Simulation summary

crystal	space group	theory	largest single-site spin moment (m_max) [μB]
Hf2TiVO8	Cm	DFT (PBEsol)	0.914